Calculated properties

compound; space group; system; theory; remark; result
Ga2Al2N3P; Cmm2; +1% biaxial strain in the (001) plane; PBEsol on HSE06 bands with spin–orbit coupling; -; "electron mobility averaged over all directions at 300 K 869.2 cm²/Vs; mean electron mobility in the plane of strain at 300 K 906.4 cm²/Vs; μn (300 K, normal to strain plane) 794.7 cm²/Vs; 300 K hole mobility μp, avg. over crystal directions 95.76 cm²/Vs; 300 K average hole mobility in the plane of the applied strain 97.70 cm²/Vs; hole mobility μ⊥ at 300 K (perpendicular to the strain plane) 91.87 cm²/Vs"
Ga3ZnTa2; R-3m, #166; -; WC; doubtful: it includes the strain energy of another functional's geometry; ΔEf -0.15 eV atom⁻¹
Zn3HgS3Se; Amm2; -; Stillinger-Weber (force field); -; V/N 21.9 A^3/atom
Zn2Hg2SeTe3; P3m1; -0.8% biaxial strain in the (10-10) plane; HISS; -; calculated bandgap energy 0.66 eV